α-Cu3V2O8 (P-1), Co substituting for V, 1 in 4; hybrid DFT (HSE06) (remark: doubtful); net spin moment of the cell 2 μB; largest spin moment on one atom 2.660 μB
AlGeTe₃ (P-31m), freestanding sheet, 1-layer slab; PBEsol+D3(BJ); hole mass (harmonic mean over directions) 0.216 m_e
Sr₂Ag(010) surface (C2/m), 8.6 Å thick layer; DFT (r2SCAN); calculated band gap 0.00 eV
Cs₃ReO₄(100) surface (I-42m), 6.7 Å thick layer; MACE-MPA-0 (machine-learned potential); surface energy 0.19 J/m2
HfB (Cmcm), (001) surface, 8.0 Å film; HISS; work function 3.36 eV
BeCd₃Te₄ (P-43m); DFT (r2SCAN); bulk modulus 45 GPa
In₇GaTe₂Se₆ (Pm), neutral In vacancy (site 2 of 7), 32-atom supercell; BEEF-vdW (remark: doubtful); net spin moment of the cell 0.391 μB; largest spin moment on one atom 0.035 μB
A15 Ta₃Sn, Co incorporated on the Sn sublattice, 6.25% Co doping; DFT (r2SCAN); density of states within about 0.4 eV of the Fermi level 0.919 states/eV per atom